We ran PBE+D3(BJ) on HfZrSnS6 (P3m1) and found that its energy of formation is -1.3 eV/atom.

We ran rev-vdW-DF2 on ZnC2S4 (P21/c) and found that its energy of formation is 0.0 eV/atom.

When Ca3Zr2S4Te3 (I4mm) is calculated with MACE-MPA-0 (machine-learned potential), the energy of formation is -1.3 eV/atom.

When ordered Hf0.5Ti0.5OS (Cmmm) is calculated with DFT (PBE), the energy of formation is -2.1 eV/atom.

We ran MACE-MPA-0 (machine-learned potential) on Fe2Co4SbSi (R-3m) and found that its energy of formation is -0.1 eV/atom.

We ran revTPSS on ordered BaZr0.5Ti0.5O3 (P4mm) (remark: doubtful: it includes the strain energy of another functional's geometry) and found that its energy of formation is -3.2 eV/atom.

When TaWS4 (Cm) is calculated with optB86b-vdW (remark: doubtful: it includes the strain energy of another functional's geometry), the energy of formation is -1.1 eV/atom.

When PtNiGe (Amm2) is calculated with DFT (PBE), the energy of formation is -0.3 eV/atom.

We ran rSCAN on InGaSe2 (Pmn21) (remark: doubtful: it includes the strain energy of another functional's geometry) and found that its energy of formation is -0.6 eV/atom.

We ran PBE+D3(BJ) on high quartz (silica) (remark: doubtful: it includes the strain energy of another functional's geometry) and found that its energy of formation is -2.8 eV/atom. In experiments on SiO2 (amorphous, vitreous), the formation enthalpy is -903.49 kJ/mol (298 K).

We ran PW91 on a free-standing 2D crystal of HfSeTe and found that its energy of formation is -1.0 eV/atom.

When VTiGe2 (Immm) is calculated with r2SCAN meta-GGA (remark: doubtful: it includes the strain energy of another functional's geometry), the energy of formation is -0.3 eV/atom.

We ran PET-OMat-S (machine-learned potential) on Cu3PS3 (R3c) and found that its energy of formation is -0.1 eV/atom.

We ran MACE-MPA-0 (machine-learned potential) on Fe6ZnGe (P2/m) and found that its energy of formation is 0.1 eV/atom.

We ran DFT (PBEsol) on ordered Zr0.25Ti0.75Si (P2_1/m) and found that its energy of formation is -0.9 eV/atom.

We ran r2SCAN meta-GGA on SrGa2HfO6 (Imm2) and found that its energy of formation is -2.7 eV/atom.

We ran r2SCAN meta-GGA on ordered Pd2Si0.5Ge0.5 (P-6m2) and found that its energy of formation is -0.4 eV/atom.

We ran r2SCAN meta-GGA on delafossite LaCuO2 (R-3m) and found that its energy of formation is -2.5 eV/atom.

When Cs2Co3TiF12 (C2/m) is calculated with PBE+U, the energy of formation is -2.9 eV/atom.

We ran DFT (PBE) on MgSiAs2 (magnesium silicon arsenide) (Pna2_1) and found that its energy of formation is -0.3 eV/atom.

We ran SevenNet-0 (machine-learned potential) on Ba2CaIrO6 (Fm-3m) and found that its energy of formation is -2.2 eV/atom.

We ran r2SCAN meta-GGA on HfSiC2 (P3m1) and found that its energy of formation is -0.2 eV/atom.

We ran DFT-LDA on VPtTe4 (P2/m) (remark: doubtful: it includes the strain energy of another functional's geometry) and found that its energy of formation is -0.3 eV/atom.

We ran PET-MAD-S 1.6 (machine-learned potential) on Ga4Al2P5Sb (Pm) and found that its energy of formation is -0.5 eV/atom.